## orthorhombic F₄V in #55
r2SCAN + SOC results
spin magnetization μ₀M: 0.19 T

## cubic Fe₄YZr in #216
r2SCAN + SOC results
spin magnetization μ₀M: 0.86 T